Task: estimate the PBEsol result for ordered In0.5Al0.5Sb (P3m1, trigonal).
Answer: atomic volume 32 Å3/atom

Q: What does TASK give for KCl3 (R-3m, rhombohedral)?
A: The calculated band-gap energy is 3.3 eV.

Q: What does HSE06 give for Zn3S2Se (P-4m2)?
A: The calculated direct gap E_g,dir is 2.873 eV and the median optical transition energy is 7.106 eV.

Task: estimate the PBEsol+DMFT result for TiAu4 (I4/m, tetragonal) (under biaxial strain of -1% in the (001) plane).
Answer: largest lasting magnetic moment of any d shell in the paramagnetic regime 0.351 μB, highest instantaneous on-site magnetic moment of the d electrons 1.688 μB and quasiparticle mass renormalisation 1.287

Task: estimate the PBEsol result for MoAu8 (I4/mmm, tetragonal).
Answer: minimum optical phonon frequency ω_min at the Γ point (imaginary modes negative) 51.32 cm^-1

Q: What does PBEsol give for Ba2Al2O5 (P4/mmm) (at 20 GPa)?
A: The calculated direct gap E_g,dir is 1.033 eV.

Q: What does GAM give for PbAt2 (P63mc, hexagonal) (remark: doubtful: it includes the strain energy of another functional's geometry)?
A: The formation energy from the elements is -0.8 eV atom⁻¹.

Q: What does optPBE-vdW give for Ba2AgCd4Al3 (P-4m2)?
A: The calculated band-gap energy is 0.0 eV.

Q: What does r²SCAN+SOC give for ThBi (Pm-3m, cubic)?
A: The elastic modulus C44 is 30.25 GPa, the ν_VRH is 0.339, the polycrystalline longitudinal elastic wave velocity v_l is 3.086 km/s, the speed of sound (shear waves, polycrystal) is 1.523 km/s and the elastic Debye temperature θ_D is 163.0 K.

Q: What does HSE06 give for BeTl2GeTe4 (Fmm2, orthorhombic) (remark: doubtful: it includes the strain energy of another functional's geometry)?
A: The relative energy vs. the I-42m ordering with 100% heteroatomic pairs is 21.87 meV/atom.

Q: What does r²SCAN give for CsLi2Cl3 (P-4m2)?
A: The atomic volume is 25 Å3/atom.

Task: estimate the PBEsol result for HgGaSbTe (R3m).
Answer: atomic volume 31 Å3/atom